silicon carbide (space group F4̄3m, No. 216), interstitial He at the intrinsic stacking fault on (111), charge 0 by PBEsol on rescaled r2SCAN geometries (VASP) (remark: not checked against measurements) => defect–fault interaction energy at the energetically preferred fault site, negative if attractive -0.538 eV